[r2SCAN+D3(BJ)] ZrP2O6F2 (P-3), neutral F monovacancy, supercell size: 33 atoms: largest spin moment on one atom = 0.277 μB